DFT results

crystal	space group	case	functional	remark	result
Ba2CaRuO6	Fm-3m	(110) surface, 8.8 Å film	vdW-DF2	not the ground state	net spin moment 0.2 μB per atom
Ir2NiCu2Al3	Cmm2	-	HSE06	-	density of states within about 0.4 eV of the Fermi energy 0.345 states/eV per atom